{"formula": "(010) chalcostibite-type copper antimony diselenide surface", "case": "8.1 Å film", "xc": "DFT (PBE)", "electron affinity [eV]": 4.53, "experiment": "CuSbSe2 (Pnma): electron affinity 3.84 eV (hydrazine solution-processed film, from valence band edge plus gap)"}
{"formula": "zirconia", "case": "(100)-oriented film, about 7 Å thick, with S for the outermost O", "xc": "DFT (PBE)", "electron affinity [eV]": 5.21}
{"formula": "(001) baddeleyite-type titanium dioxide surface", "case": "4.9 Å film", "xc": "DFT (PBEsol)", "electron affinity [eV]": 4.65, "experiment": "TiO2 (rutile, P42/mnm): electron affinity 3.9 eV (approximate)"}
{"formula": "(112̄0) Ga₃PAsSb surface", "sg": "#156", "case": "8.1 Å film", "xc": "DFT (LDA)", "electron affinity [eV]": 4.28}
{"formula": "CdHg2S3", "sg": "P3m1", "case": "(11-20) surface, 4.2 Å film", "xc": "DFT (LDA)", "electron affinity [eV]": 4.31}
{"formula": "PbF2", "sg": "Fm-3m", "case": "(111) surface, 13.8 Å film", "xc": "hybrid DFT (HSE06)", "electron affinity [eV]": 1.97}
{"formula": "ZrSSe", "sg": "#156", "case": "two-dimensional (2D) nanosheet, 2 layers", "xc": "hybrid DFT (HSE06)", "remark": "doubtful", "electron affinity [eV]": 4.95}
{"formula": "ZrTiN2I2", "sg": "Pmm2", "case": "sheet, 2 layers", "xc": "DFT (LDA)", "remark": "doubtful", "electron affinity [eV]": 5.31}
{"formula": "(110) B3 beryllium sulfide surface", "case": "15.5 Å film", "xc": "DFT (PBEsol)", "electron affinity [eV]": 3.79}
{"formula": "(112̄0) gallium(III) sulfide surface", "sg": "#167", "case": "9.3 Å film", "xc": "r2SCAN+D3(BJ)", "electron affinity [eV]": 5.62}
{"formula": "2H-SiC", "sg": "P63mc", "case": "(11-20) surface, 6.2 Å film, hydrogen-capped", "xc": "BLYP+D3", "electron affinity [eV]": 1.45}
{"formula": "rock-salt ScN", "sg": "Fm-3m", "case": "(001) surface, 20.3 Å film", "xc": "r2SCAN+D3(BJ)-ATM", "electron affinity [eV]": 3.41}